Calculated properties

Compound; Symmetry; Method; Result
intermetallic Y3Cu2Zn7; R-3m, No. 166; r²SCAN; "unscreened Drude ħω_p 4.60 eV; minimum unscreened plasma energy over polarizations 4.08 eV; lowest plasmon frequency 13.26 eV; Q_LSP (−ε′/ε″) at 633 nm 1.1; solar-weighted absorptance of an optically thick sample 32 %; T_vis of a 10 nm film 47 %"
intermetallic Mg2Ga6Al; Amm2, No. 38; r²SCAN; "unscreened Drude ħω_p 7.09 eV; minimum unscreened plasma energy over polarizations 6.59 eV; lowest plasmon frequency 13.61 eV; Q_LSP (−ε′/ε″) at 633 nm 1.9; solar-weighted absorptance of an optically thick sample 12 %; T_vis of a 10 nm film 9 %"
intermetallic Y2NiPt; Pmc2_1, No. 26; r²SCAN; "unscreened Drude ħω_p 3.60 eV; minimum unscreened plasma energy over polarizations 2.76 eV; lowest plasmon frequency 12.37 eV; Q_LSP (−ε′/ε″) at 633 nm 0.09; solar-weighted absorptance of an optically thick sample 42 %; T_vis of a 10 nm film 26 %"
intermetallic Zn5Al; C2/m, No. 12; r²SCAN; "unscreened Drude ħω_p 10.51 eV; minimum unscreened plasma energy over polarizations 9.68 eV; lowest plasmon frequency 12.87 eV; Q_LSP (−ε′/ε″) at 633 nm 5.0; solar-weighted absorptance of an optically thick sample 10 %; T_vis of a 10 nm film 22 %"
C14 Laves phase ZrFe2; -; r²SCAN; "unscreened Drude ħω_p 3.18 eV; minimum unscreened plasma energy over polarizations 2.92 eV; lowest plasmon frequency 9.44 eV; solar-weighted absorptance of an optically thick sample 41 %; T_vis of a 10 nm film 16 %; width of the hyperbolic frequency range 0.00 eV"
intermetallic TaNbW; Fmm2, No. 42; r²SCAN; "unscreened Drude ħω_p 7.61 eV; minimum unscreened plasma energy over polarizations 7.24 eV; lowest plasmon frequency 23.22 eV; Q_LSP (−ε′/ε″) at 633 nm 0.08; solar-weighted absorptance of an optically thick sample 34 %; T_vis of a 10 nm film 22 %"
intermetallic Hf2FeRh; P4/mmm, No. 123; r²SCAN; "unscreened Drude ħω_p 4.76 eV; minimum unscreened plasma energy over polarizations 4.37 eV; lowest plasmon frequency 13.11 eV; solar-weighted absorptance of an optically thick sample 44 %; T_vis of a 10 nm film 25 %; width of the hyperbolic frequency range 0.00 eV"
LuNiAl4; Cmcm; r²SCAN; "unscreened Drude ħω_p 4.50 eV; minimum unscreened plasma energy over polarizations 2.84 eV; lowest plasmon frequency 16.31 eV; solar-weighted absorptance of an optically thick sample 38 %; T_vis of a 10 nm film 16 %; width of the hyperbolic frequency range 0.00 eV"
intermetallic YbCu4Al8; I4/mmm, No. 139; r²SCAN; "unscreened Drude ħω_p 4.37 eV; minimum unscreened plasma energy over polarizations 4.17 eV; lowest plasmon frequency 16.35 eV; Q_LSP (−ε′/ε″) at 633 nm 0.10; solar-weighted absorptance of an optically thick sample 33 %; T_vis of a 10 nm film 12 %"
intermetallic ScHfAl; P6_3/mmc, No. 194; r²SCAN; "unscreened Drude ħω_p 2.57 eV; lowest plasmon frequency 15.04 eV; solar-weighted absorptance of an optically thick sample 47 %; T_vis of a 10 nm film 32 %; interband ε_2 averaged over 800–2500 nm 32"
AgNTe2; Cmmm; r²SCAN+rVV10; "unscreened Drude ħω_p 4.68 eV; minimum unscreened plasma energy over polarizations 0.07 eV; lowest plasmon frequency 2.95 eV; energy width of the transparent range above the plasmon 0.00 eV; Q_LSP (−ε′/ε″) at 633 nm 1.5; solar-weighted absorptance of an optically thick sample 42 %"
intermetallic Ca2Mg3Cu; P6_3/mmc, No. 194; r²SCAN; "unscreened Drude ħω_p 4.48 eV; minimum unscreened plasma energy over polarizations 4.37 eV; lowest plasmon frequency 10.35 eV; Q_LSP (−ε′/ε″) at 633 nm 2.0; solar-weighted absorptance of an optically thick sample 22 %; T_vis of a 10 nm film 46 %"